DFT results

BeSi2CN2 (Cmc21)
functional: HSE
calculated smallest valence-to-conduction band separation at the same k-point: 5.09 eV
calculated density: 3.25 g/cm³
energy above the convex hull of competing phases: 50 meV per atom

kyawthuite (bismuth antimonate)
functional: HSE
calculated band gap Eg: 4.26 eV

Ga2Ge2O7 (P21/c)
functional: r²SCAN
average volume per atom: 11.9 A^3/atom

Sr12Fe7WO28 (P4mm)
functional: r²SCAN+U
remark: the crystal is unstable
ΔE for O2 release: -1.15 eV per molecule